Simulation summary

When monoclinic Pb3 S1 Se2 [C2/m] (C2/m ordering) is calculated with r²SCAN, the energy relative to the C2/c order is -1.164 meV/atom.